Calculated properties

Formula  Case  Method  Remark  Defect concentration at which κ_latt(300 K) is 10% below its defect-free value [cm⁻³]  Defect concentration at which κ_latt(300 K) is 50% below its defect-free value [cm⁻³]
zinc-blende AlSb  Ge(Al), defect charge +1, carrier-phonon scattering not included  PBEsol (partly with r2SCAN force constants) + T-matrix and Boltzmann transport  the same calculation in r2SCAN missed its lab check on dopants that give free carriers; the defect's scattering is probably a little low  3.6e+19  5.4e+20